Simulation summary

alpha-quartz silica (#154), interstitial Pt, charge +1, spin 1/2, about C2 symmetry, nucleus: O with 2 Si at 1.61 to 1.63 Å, 2.67 Å from the atom with the most spin, mean of 2 alike
functional: PBEsol on HSE06 geometries
isotropic ¹⁷O hyperfine coupling a: -23.6 MHz
axial ¹⁷O hyperfine coupling b (A∥ = a + 2b): -3.85 MHz
quadrupole coupling eQVzz/h of ¹⁷O: -5.26 MHz
net spin on the atom (in its Voronoi cell): 0.029 electrons

monoclinic hafnium oxide (#14), interstitial Ti, charge +1, spin 1/2, about Ci symmetry, nucleus: O with 4 Hf at 2.15 to 2.29 Å, 3.13 Å from the atom with the most spin, mean of 2 alike
functional: HSE06
isotropic ¹⁷O hyperfine coupling a: -11.6 MHz
axial ¹⁷O hyperfine coupling b (A∥ = a + 2b): -3.22 MHz
quadrupole coupling eQVzz/h of ¹⁷O: 0.65 MHz
field-gradient asymmetry η: 0.70
net spin on the atom (in its Voronoi cell): 0.029 electrons
net s spin on the atom (in its PAW sphere): 0.001 electrons